One impact of a neutral 25 eV He atom on fluorinated monoclinic HfO2(-111), with 18.3 F per nm² (incident along the normal, on a line that passes 1.14 Å from F 1.0 Å above the top and 1.30 Å from Hf 0.5 Å below the top, slab at 0 K) was studied in r2SCAN (remark: not checked against measurements; the slab is thin for this impact; one trajectory, not a mean), where its energy of the relaxed slab containing the He, plus the ejecta at rest, minus that of the untouched slab and the free projectile equals 1.79 eV.